DFT results

According to PBE, Al$_{10}$WNb (P312) (+1.5% biaxial strain in the (0001) plane) has an atomic volume of 16.3 Å3/atom.
According to r²SCAN+rVV10, Al$_{2}$BaB$_{2}$O$_{7}$ (R32) has an atomic volume of 14.8 Å3/atom.
According to LDA, GaReCo$_{2}$ (Fm-3m) (remark: doubtful) has an atomic volume of 11.9 Å3/atom.
According to SevenNet-l3i5+D3(BJ) (machine-learned potential), stannite-type SnHgCu$_{2}$S$_{4}$ has an atomic volume of 21.1 Å3/atom.
At the r²SCAN+D3(BJ) level, Zn$_{4}$TeSe$_{3}$ (P-43m) (at 4 GPa) shows an atomic volume of 22.3 Å3/atom.
At the optB88-vdW level, SnGe7Se8 (Cm) shows an atomic volume of 26.2 Å3/atom.
At the PET-OMat-S (machine-learned potential) level, AlIn$_{3}$P$_{2}$As$_{2}$ (Pmm2) (-3% biaxial strain in the (001) plane) shows an atomic volume of 25.6 Å3/atom.
At the PBEsol level, defect chalcopyrite Ga$_{2}$HgTe$_{4}$ (I-4) shows an atomic volume of 31.3 Å3/atom.
At the MACE-MPA-0 (machine-learned potential) level, AlW$_{3}$C$_{2}$ (P6$_{3}$/mmc) (+2.25% biaxial strain in the (0001) plane) shows an atomic volume of 12.5 Å3/atom.
At the MACE-MPA-0 (machine-learned potential) level, PbZn5S3Se3 (P3m1) shows an atomic volume of 24.2 Å3/atom.
According to vdW-DF-cx, CrNb$_{4}$TaN$_{6}$ (P3m1) (-0.8% uniaxial strain along [11-20]) has an atomic volume of 10.3 Å3/atom.
At the PBE level, FeNiB2 (Amm2) shows an atomic volume of 8.0 Å3/atom.